First-principles data

Calculations on a free-standing 2D crystal of Ac2SiBr2 (space group P-3m1) (1-layer) with rVV10 yield a ΔHf of -1.5 eV per atom.
Calculations on a free-standing 2D crystal of In3GaTeSe3 (space group Pm) (1-layer) with MVS (remark: doubtful) yield a reciprocal of the direction-averaged inverse hole effective mass of 5.491 m_0.
With HSE, we obtain for tin replacing germanium in calcium metagermanate perovskite (space group Pnma) (on 1 of 8 sublattice sites) a theoretical widest DOS gap near the Fermi level EF of 3.935 eV and a theoretical energy gap between occupied and unoccupied states of 3.935 eV.
Calculations on a neutral magnesium antisite on the aluminum site in MgInAl intermetallic (space group I4mm) (27 atoms/cell) with rev-vdW-DF2 yield a density of electronic states g(E) within roughly 0.4 eV on either side of the Fermi level of 0.440 states/eV per atom.